When L12 CoPd3 is calculated with r2SCAN, the density is 11.01 g cm⁻³, the energy above the lowest-energy combination of other phases is 30 meV/atom and the cohesive energy (E_coh) is 4.23 eV atom⁻¹.
We ran r²SCAN+U on RhVO4 (space group C2/m) and found that its calculated Kane energy parameter of the lowest vertical band-to-band transition is 0.00 eV, its calculated offset of the absorption edge above E_g is 0.14 eV, its birefringence at a wavelength of 589 nm is 0.375 and its index of refraction n for 589 nm light is 3.49.
When a ZnMnS2(320) slab (space group Pna2_1) is calculated with r2SCAN, the surface formation energy is 0.55 J/m^2.
When BeGaAsTe (space group R3m) is calculated with DD-r²SCANH with spin-orbit coupling, the calculated bandgap is 1.60 eV.
We ran r2SCAN on K3CuO (space group Pm-3m) and found that its formation energy from the elements is -0.46 eV atom⁻¹.
When LiLu2AgMg8S12 (space group C2) (temperature: 450) is calculated with r2SCAN, the lattice thermal conductivity along [001] at 450 K obtained by solving the BTE with r2SCAN force constants is 1.11 W/m-K.
We ran r2SCAN on RaNbO3 (space group P6_3/mmc) and found that its mean atomic volume is 15.1 Å^3/atom.
When InGeTe2 (space group P4/mmm) is calculated with PBEsol, the net spin moment is 0.00 μB per atom.
When ZnAl2GeN4 (space group Pmn2_1) (wavelength: 193, thickness: 2000, diameter: 80, bias: 5, gap: HSE06, bands: semilocal) is calculated with AMSET (on r²SCAN's bands), the μ_e in the photodiode is 773.9 cm2/V·s and the photodiode hole mobility μ_h is 38.1 cm2/V·s.
We ran r2SCAN on ZnSn2O5 (space group Pmn2_1) (temperature: 300) and found that its maximum directional lattice thermal conductivity at 300 K from the Boltzmann transport equation with r2SCAN is 28.46 W/m-K, its average lattice thermal conductivity κ_L at 300 K without isotope scattering (Boltzmann transport equation, r2SCAN) is 18.21 W/m-K, its Γ_4ph/Γ_total of heat-carrying phonons at 300 K (r2SCAN, BTE) is 4.3 %, its phonon mean free path at 50% cumulative lattice thermal conductivity at 300 K (BTE, r2SCAN) is 82.7 nm, its lattice contribution to the thermal conductivity along a at 300 K (Boltzmann transport, r2SCAN functional) is 28.46 W/m-K and its lattice thermal cond. κ_latt ∥ b (T = 300 K, r2SCAN, Boltzmann eq.) is 9.73 W/m-K.
We ran r2SCAN on a MgBe2O3(010) slab (space group Cmc2_1) and found that its ionisation energy is 6.56 eV.
When InSnS2 (space group R-3m) is calculated with r²SCAN+rVV10, the bulk modulus is 64 GPa.
We ran Boltzmann equation in r²SCAN+U on YCrGeO5 (space group Pbam) (remark: without scattering by spins) and found that its lattice thermal conductivity anisotropy κ_max/κ_min at 600 K (r2SCAN+U, BTE) is 1.46, its lattice thermal conductivity along the least conductive direction at 600 K (BTE, r2SCAN+U) is 3.29 W/m-K and its average lattice thermal conductivity at 600 K (r2SCAN+U) is 4.10 W/m-K.
When ScSbSe3 (space group R3m) (carriers: electrons, per-atom: 0.05) is calculated with r2SCAN, the r2SCAN superconducting transition temperature at a doping of 0.05 electrons per atom is 14.6 K, the anisotropic T_c at a doping of 0.05 electrons per atom (r2SCAN) is 15.1 K, the r2SCAN λ_ep at 0.05 e⁻/atom doping is 2.81 and the logarithmic average phonon frequency ω_log at a doping of 0.05 electrons per atom in r2SCAN is 5.2 meV.
We ran r²SCAN+rVV10, from the Fermi surface on HgCdZn (space group Fmmm) and found that its mean free-carrier plasma frequency ω_pl is 7.67 eV.
When HfGeSi (space group Cmcm) is calculated with r²SCAN+rVV10, the density is 9.15 g cm⁻³, the energy above the lowest-energy combination of other phases is 44 meV/atom, the cohesive energy (E_coh) is 5.73 eV atom⁻¹ and the DOS(E_F) is 0.23 per eV per atom.
We ran r2SCAN on a ZnAl2GeSb4(211) slab (space group I-42m) and found that its surface formation energy is 0.63 J/m^2.
When Na6AlAs3 (space group P6_3/m) is calculated with r2SCAN, the bulk modulus is 26 GPa.
When Cu2Hg3Ga2S2Cl6 (space group P-1) is calculated with HSEsol, of the electrons alone, at long wavelengths, the birefringence Δn is 0.451 and the RI is 1.938.
We ran r²SCAN+rVV10 on InGeI3 (space group R3c) and found that its calculated E_g (direct) is 1.28 eV.
When ErMn4Fe2Sn6 (space group Cmm2) is calculated with r2SCAN, the mean atomic volume is 18.6 Å^3/atom.
We ran r2SCAN on TaGeSi (space group I4mm) and found that its formation energy from the elements is -0.24 eV atom⁻¹.
We ran a model fitted to full electron-phonon transport (PBEsol, on bands fitted to HSE06's) on BaZn2P2 (space group P-3m1) (carriers: electrons) and found that its maximum n-type power factor is 25 μW/(cm K²).
When PbCdSiS4 (space group Fdd2) is calculated with r²SCAN+rVV10, the bulk modulus is 39 GPa.